DFT results

Q: What does the RPA on the spins' coupling (on r2SCAN+U's orbitals) give for LiMnAsO4 [Pnma]?
A: The E_AFM − E_FM (RPA) is -11 meV per magnetic atom and the exchange coupling J through a single anion (RPA) is -2.8 meV.

Task: estimate the r2SCAN result for Ge₄SeS₃ [P1̄].
Answer: bulk elastic modulus 23 GPa

Q: What does r2SCAN+U give for Fe₃₂O₃₅ (iron oxide) [P1]?
A: The largest atom-resolved magnetic moment is 3.90 μ_B, the net magnetization is 0.00 T and the E(lowest non-FM order) − E(FM) is -61 meV per magnetic atom.

Task: estimate the r2SCAN result for intermetallic ZrCrMn(201̄) [Pm].
Answer: surface formation energy 2.02 J m⁻²

Task: estimate the r2SCAN+rVV10 result for Y₂SeS₂ [Pnma].
Answer: magnetic moment per atom 0.00 Bohr magnetons per atom

Q: What does AFQMC on cohesion (against r2SCAN) give for MgAg₂GeS₄ [P4̄2m]?
A: The AFQMC correction to the cohesive energy is 0.06 eV atom⁻¹.

Q: What does HSE06+D3 give for Cd4TeSe3 [P-43m]?
A: The bulk modulus K at the HSE06 level is 54 GPa, the G_HSE06 is 15 GPa, the modulus of elasticity (HSE06) is 41 GPa, the K/G is 3.66 and the modulus of rigidity for the most compliant shear plane and direction is 8.3 GPa.

Q: What does the RPA on the volume (on r2SCAN's orbitals) give for HfTaB₂ (hafnium tantalum boride) [Amm2]?
A: The RPA equilibrium volume is 11.92 Å3/atom.

Q: What does r2SCAN give for LiHoGe (lithium holmium germanide) [P6̄2m]?
A: The bulk elastic modulus is 66 GPa.

Task: estimate the r2SCAN result for Zr2Rh5Ga [P4/mmm].
Answer: average volume per atom 15.2 Å3/atom

Task: estimate the r2SCAN result for intermetallic CoNi(100) [Fd3̄m].
Answer: WF 4.68 eV

Task: estimate the r2SCAN+rVV10 result for MgSb₂Te₄ [R3̄m].
Answer: calculated E_gap 0.61 eV

Q: What does r2SCAN+rVV10 give for the (221̄) surface of K₂Pb₂Se₃ (potassium lead selenide) [C2/c]?
A: The surface formation energy is 0.31 J m⁻².

Q: What does r2SCAN with spin-orbit coupling in second variation give for intermetallic MgZr₃Fe₈ [R3m]?
A: The r2SCAN orbital moment on the atom with the largest magnetic moment is 0.037 μ_B.

Task: estimate the r2SCAN result for Cs2P3 [Fmmm].
Answer: calculated E_gap 1.08 eV

Q: What does r2SCAN+rVV10 give for the (103) surface of Rb₂CrF₅ (rubidium chromium fluoride) [Pnma]?
A: The surface formation energy is 0.42 J m⁻².

Q: What does PBE0 give for AlAgSiO₄ [R3c]?
A: The calculated E_gap is 4.98 eV.

Task: estimate the r2SCAN result for the (110) surface of NbAs [I41md].
Answer: WF 3.97 eV

Task: estimate the r2SCAN result for Ca₁₀Si₃O₂₄S₃F₂ [P6̄].
Answer: average volume per atom 12.6 Å3/atom

Task: estimate the r2SCAN result for wurtsalt ZrZnN₂.
Answer: magnetic moment per atom 0.00 Bohr magnetons per atom

Task: estimate the r2SCAN+rVV10 result for the (001) surface of Sr2IrO5 [Pnma].
Answer: surface formation energy 0.85 J m⁻²

Q: What does r2SCAN with spin-orbit coupling in second variation give for Fe₆Ga₂B (iron gallium boride) [P6̄2m]?
A: The r2SCAN orbital moment on the atom with the largest magnetic moment is 0.057 μ_B.

Task: estimate the r2SCAN result for the (411) surface of KAg9Zn2 [I41/amd].
Answer: surface formation energy 0.83 J m⁻²

Q: What does r2SCAN+rVV10 give for Bi₂S₆O₂₁(001) [P1̄]?
A: The ionization potential is 9.29 eV.